## Ta atom at a Σ9 [11̄0] asymmetric tilt boundary with (111)/(1̄1̄5) boundary planes in fcc Cu, one solute atom per 1.00 nm²
RPBE results
remark: only its sign in r2SCAN was checked against measurements
Rice-Wang strengthening energy per solute atom (positive = strengthening, negative = embrittling), solute in its most stable site on either fracture surface: 0.16 eV

## Ni substituting for Al at the Σ3 (111)[11̄0] symmetric tilt grain boundary in IrAl with the CsCl structure, one solute atom per 0.62 nm²
r²SCAN results
remark: not checked against measurements; the fracture surfaces are metastable
Rice-Wang strengthening energy per solute atom (positive = strengthening, negative = embrittling), solute in its most stable site on either fracture surface: -0.07 eV
ΔW_sep (solute at its lowest-energy fracture-surface site): -0.02 J m-2
energy to transfer the solute from a substitutional site in bulk IrAl to its most stable site on either fracture surface: 0.44 eV

## Sn at the fcc Rh Σ7 (321)[1̄11] symmetric tilt GB, one solute atom per 0.81 nm²
RPBE results
remark: only its sign in r2SCAN was checked against measurements
Rice-Wang change in cleavage work per impurity atom (negative when embrittling), impurity left in place on cleavage: -1.13 eV

## Ti substituting for Ni at the Σ5 (210)[001] symmetric tilt grain boundary in fluorite NiSi2, one solute atom per 1.30 nm²
RPBE results
remark: not checked against measurements; the cut leaves faces that lie above the crystal's plain ones
Rice-Wang strengthening energy per solute atom (positive = strengthening, negative = embrittling), solute in its most stable site on either fracture surface: -0.15 eV

## W at the Σ9 symmetric tilt grain boundary with [11̄0] tilt axis and (114) habit plane in fcc Ir, one solute atom per 1.25 nm²
RPBE results
remark: only its sign in r2SCAN was checked against measurements; the parted cell's thin grains changed as it relaxed
Rice-Wang change in cleavage work per impurity atom (negative when embrittling), impurity left in place on cleavage: 0.82 eV

## P substituting for Cu at the coincidence interface of Al-terminated θ-CuAl2(001) with Ti(0001), one solute atom per 1.08 nm², matched at 3:15 surface cells, rotated by 15°, Ti strained by 0.1% and -3.6%
RPBE results
remark: the same calculation in r2SCAN missed its lab check; an idealized interface, with no sites tried inside the Ti; the partner has distorted; the interface was relaxed in a higher electronic state; the conductor would break within itself first; the fracture surfaces are metastable
Rice-Wang change in work of separation per solute atom, solute on the CuAl₂ fracture surface (negative if embrittling): 0.61 eV

## substitutional Mg at the Al site of the Σ5 (310)[001] symmetric tilt grain boundary in CsCl-type RhAl, one solute atom per 0.84 nm²
RPBE results
remark: not checked against measurements
Rice-Wang change in cleavage work per impurity atom (negative when embrittling), impurity left in place on cleavage: 0.06 eV

## Au at the coincidence interface of Mo(110) with TiN(001), one solute atom per 0.84 nm², matched at 12:10 surface cells, rotated by 26.2°, TiN strained by -1.9% and -4.1%
r²SCAN results
remark: this method missed its lab check; an idealized interface, with no sites tried inside the TiN; the fracture surfaces are metastable
Rice-Wang change in work of separation per solute atom, solute on the Mo fracture surface (negative if embrittling): -1.33 eV
ΔW_sep (solute on the Mo fracture surface): -0.25 J m-2

## fluorine at the Σ5 (210)[001] symmetric tilt grain boundary in bcc tungsten, one solute atom per 0.90 nm²
r²SCAN results
remark: only its sign was checked against measurements
Rice-Wang strengthening energy per solute atom (positive = strengthening, negative = embrittling), solute in its most stable site on either fracture surface: -3.86 eV
ΔW_sep (solute at its lowest-energy fracture-surface site): -0.69 J m-2

## In at the Σ11 (113)[11̄0] symmetric tilt grain boundary in bcc Mo, one solute atom per 0.99 nm²
GGA-PBEsol results
remark: only its sign in r2SCAN was checked against measurements
Rice-Wang strengthening energy per solute atom (positive = strengthening, negative = embrittling), solute in its most stable site on either fracture surface: -1.14 eV

## Ni_Ti at the (131) twin boundary in C54 TiSi₂, one solute atom per 0.73 nm², with a the shortest axis and c the longest
r²SCAN results
remark: not checked against measurements
Rice-Wang change in cleavage work per impurity atom (negative when embrittling), impurity left in place on cleavage: -0.43 eV
change in work of separation per area, solute retained at the site exposed by cleavage: -0.09 J m-2
free-surface segregation energy ΔE_seg^FS in TiSi₂, relative to the solute on a substitutional bulk site, with the solute where cleavage leaves it (negative = segregation favored): -1.21 eV